* Ca7MgZn2 (No. 139): r2SCAN meta-GGA magnetic moment per atom 0.3 μ_B/atom
* Ba2CuWO6 (C2/m): r2SCAN meta-GGA magnetic moment per atom 0.0 μ_B/atom
* BiAlCrO6 (No. 102): r2SCAN meta-GGA magnetic moment per atom 0.0 μ_B/atom
* Ca8In2Bi (No. 12): r2SCAN meta-GGA magnetic moment per atom 0.1 μ_B/atom
* KNa2RuCl6 (No. 146): r²SCAN+rVV10 magnetic moment per atom 0.0 μ_B/atom
* V2Pd (No. 129): r2SCAN meta-GGA magnetic moment per atom 0.0 μ_B/atom
* LiNiAmF6 (No. 163): r²SCAN+U magnetic moment per atom 0.4 μ_B/atom
* Tl2BiFeO6 (C2/c): r²SCAN+U magnetic moment per atom 0.0 μ_B/atom
* Ta4VS8 (P63/mmc): r2SCAN meta-GGA magnetic moment per atom 0.0 μ_B/atom
* Am (No. 225): r2SCAN meta-GGA magnetic moment per atom 0.0 μ_B/atom
* Cr4Ir5Zn (No. 123): r2SCAN meta-GGA magnetic moment per atom 0.0 μ_B/atom
* NbCoAs2 (No. 62): r2SCAN meta-GGA magnetic moment per atom 0.0 μ_B/atom